DFT results

Calculations on corundum-type rhodium(III) oxide with PBEsol yield a shear modulus of 105 GPa and an elastic modulus (E) of 278 GPa.

Calculations on ordered Ga0.875Al0.125P (space group F-43m) (pair: Al Ga) with a learned potential yield a minimum MLIP antisite pair formation energy (cells relaxed with the MLIP, not with DFT) of -0.01 eV and a lowest alternative site-ordering energy with the crystal as zero, by MLIP on cells optimised with the MLIP and not DFT (smallest cells, or any cell when clearly below zero) of -1 meV atom⁻¹.

With an optimally tuned hybrid with spin-orbit coupling, we obtain for CuMg2AlSe4 (space group I-42m) a computed bandgap energy of 3.19 eV.

Calculations on BiBO3 (bismuth orthoborate) (space group P2_1/c) with HSE06 yield a κ_ph at 300 K along the most thermally conductive direction, from the BTE at the HSE06 level of 2.35 W m⁻¹ K⁻¹.